First-principles data

LiAgC₂ (P6̄m2, #187) by HSE -> computed min. direct gap 3.31 eV, computed energy gap including spin-orbit interaction 2.24 eV
ZrNi₄Al₂ (P2₁/m, #11) by r²SCAN -> distance between nearest nickel atoms 2.29 Å, minimum nickel–aluminum bond distance d_min 2.34 Å, minimum zirconium–nickel bond distance d_min 2.60 Å